Cu4Ge4Ti3 [Immm, No. 71]; r²SCAN; DOS at the Fermi level: 0.37 per eV per atom
Li3Mg13 [Amm2, No. 38]; r²SCAN; unscreened Drude plasma frequency ħω_p: 5.78 eV; smallest principal Drude plasma energy ħω_p: 5.44 eV; energy of the lowest plasmon mode: 10.49 eV; plasmonic FOM (−Re ε/Im ε) at 633 nm: 2.4; absorptance averaged over the solar spectrum in the opaque limit: 15 %; luminous transmittance T_lum for a 10 nm thin film: 23 %
Ga5HfRh6 [Cmmm, No. 65]; r²SCAN; N(EF) with SOC: 0.27 per eV per atom
NbV6Mo3 [P21/m]; r²SCAN; plasma energy: 4.51 eV; root mean square (RMS) electron velocity on the Fermi surface: 3.42 ×10⁵ m/s; bulk resistivity × electron mean free path: 9.40 ×10⁻¹⁶ Ω m²; minimum plasma frequency: 4.20 eV; ħω_p (max): 4.71 eV; product of bulk resistivity and mean free path (ρ0λ) along the optimal axis: 8.67 ×10⁻¹⁶ Ω m²
Cu2SSe3SnZn [Cm, No. 8]; r²SCAN; ε2^inter(0.5 eV): 3.2; ε2^inter(0.75 eV): 3.2; ε2^inter(1 eV): 3.9; ε2^inter(1.25 eV): 6.0; ε2^inter(1.5 eV): 5.8; ε2^inter(2 eV): 3.6
Co3Ge [P63/mmc]; r²SCAN; orbital-resolved DOS at EF for Co 3d (eV⁻¹ per Co atom): 0.96; orbital-resolved DOS at EF for Ge 4s (eV⁻¹ per Ge atom): 0.081; orbital-resolved DOS at EF for Ge 4p (eV⁻¹ per Ge atom): 0.24
NiPrSb2 [P4/nmm, No. 129]; r²SCAN; λ_dip (reflectance): 560 nm; dip reflectance: 42 %
O3VZn [P-1, No. 2]; r2SCAN+U; C44: 22.3 GPa; C55: 28.2 GPa; C66: 26.1 GPa; C14: -8.7 GPa; C15: -19.9 GPa; C16: 20.3 GPa